At the r2SCAN+rVV10 level, amorphous Al59Ti29Hf12 oxide (remark: a learned potential made the glass) shows a mass density ρm of 4.361 g/cm³, an E of 135 GPa, a mean coordination of the cations of 5.10, an average bond length of 1.892 Å and an energy of formation of -3.31 eV/atom.
According to r2SCAN+rVV10, Zr-Al-Sc-O glass (cation ratio Zr:Al:Sc = 52:37:11) (remark: a learned potential made the glass) has a mass density ρm of 4.580 g/cm³, an E of 142 GPa, a mean coordination of the cations of 5.77, an average bond length of 2.034 Å and an energy of formation of -3.51 eV/atom.
According to r2SCAN+rVV10, Al-Hf-Zr-Y-O glass (cation ratio Al:Hf:Zr:Y = 71:16:7:6) (remark: a learned potential made the glass) has a mass density ρm of 4.851 g/cm³, an E of 160 GPa, a mean coordination of the cations of 5.20, an average bond length of 1.939 Å and an energy of formation of -3.40 eV/atom.
At the r2SCAN+rVV10 level, germanium-antimony-selenium-sulfur glass (37 at.% Ge, 7 at.% Sb, 13 at.% Se and 43 at.% S) (remark: a learned potential made the glass) shows a mass density ρm of 3.798 g/cm³, an E of 23.7 GPa, an average coordination number Z of 2.80, an average bond length of 2.372 Å and an energy of formation of -0.198 eV/atom.
According to r2SCAN+rVV10, Hf-Ti-La-O glass (cation ratio Hf:Ti:La = 50:45:5) (remark: a learned potential made the glass) has a mass density ρm of 6.875 g/cm³, an E of 121 GPa, a mean coordination of the cations of 6.10, an average bond length of 2.064 Å and an energy of formation of -3.54 eV/atom.
According to r2SCAN+rVV10, IGZO glass (In:Ga:Zn = 57:33:10) (remark: a learned potential made the glass) has a mass density ρm of 6.254 g/cm³, an E of 101 GPa, a mean coordination of the cations of 5.09, an average bond length of 2.063 Å and an energy of formation of -1.83 eV/atom.
At the r²SCAN level, glassy cobalt-yttrium-boron (77 at.% Co, 18 at.% Y and 5 at.% B) (remark: a learned potential made the glass) shows a mass density ρm of 7.352 g/cm³, an average coordination number Z of 11.8, an average bond length of 2.667 Å and an energy of formation of 0.0285 eV/atom.
According to r2SCAN+rVV10, amorphous Zn52Ga23In19Zr6 oxide (remark: a learned potential made the glass) has a mass density ρm of 5.682 g/cm³, an E of 100 GPa, a mean coordination of the cations of 4.63, an average bond length of 2.010 Å and an energy of formation of -1.86 eV/atom.
According to r2SCAN+rVV10, amorphous Zr51Al25Si12Ta12 oxide (remark: a learned potential made the glass) has a mass density ρm of 5.013 g/cm³, an E of 121 GPa, a mean coordination of the cations of 5.59, an average bond length of 2.002 Å and an energy of formation of -3.38 eV/atom.
At the r2SCAN+rVV10 level, In-Si-Sn-W-O glass (cation ratio In:Si:Sn:W = 67:14:12:7) (remark: a learned potential made the glass) shows a mass density ρm of 6.224 g/cm³, an E of 101 GPa, a mean coordination of the cations of 5.45, an average bond length of 2.071 Å and an energy of formation of -2.01 eV/atom.
According to r2SCAN+rVV10, amorphous In62Hf30Sn8 oxide (remark: a learned potential made the glass) has a mass density ρm of 7.603 g/cm³, an E of 124 GPa, a mean coordination of the cations of 5.89, an average bond length of 2.138 Å and an energy of formation of -2.41 eV/atom.
According to r2SCAN+rVV10, Si30.1Y6.9Mg6O17.7N39.3 glass (remark: a learned potential made the glass) has a mass density ρm of 3.400 g/cm³, an E of 171 GPa, a mean coordination of the cations of 4.45, an average bond length of 1.925 Å and an energy of formation of -1.81 eV/atom.
According to r2SCAN+rVV10, amorphous Sn52Si27In21 oxide (remark: a learned potential made the glass) has a mass density ρm of 5.562 g/cm³, an E of 109 GPa, a mean coordination of the cations of 5.31, an average bond length of 1.996 Å and an energy of formation of -2.06 eV/atom.
According to r2SCAN+rVV10, Si20.2Al19.4O41.6N18.7 glass (remark: a learned potential made the glass) has a mass density ρm of 2.917 g/cm³, an E of 157 GPa, a mean coordination of the cations of 4.19, an average bond length of 1.758 Å and an energy of formation of -2.41 eV/atom.
According to r2SCAN+rVV10, amorphous Si65B35 oxynitride with 65% N (remark: a learned potential made the glass) has a mass density ρm of 2.563 g/cm³, an E of 153 GPa, a mean coordination of the cations of 3.63, an average bond length of 1.631 Å and an energy of formation of -1.55 eV/atom.
At the r2SCAN+rVV10 level, Sn-Ga-O glass (cation ratio Sn:Ga = 51:49) (remark: a learned potential made the glass) shows a mass density ρm of 6.072 g/cm³, an E of 124 GPa, a mean coordination of the cations of 5.30, an average bond length of 1.993 Å and an energy of formation of -1.85 eV/atom.